monoclinic hafnium oxide, Mg_Hf–Zr_Hf, charge -1, spin 1/2, about C1 symmetry, nucleus: Hf with 7 O at 2.04 to 2.23 Å, 2.23 Å from the atom with the most spin; r2SCAN on HSE06 geometries (remark: this charge is never the stable one; the isotropic part lacks core polarization); isotropic component of the ¹⁷⁷Hf hyperfine tensor -16.0 MHz; ¹⁷⁷Hf anisotropic hyperfine parameter b (A∥ = a + 2b) -0.68 MHz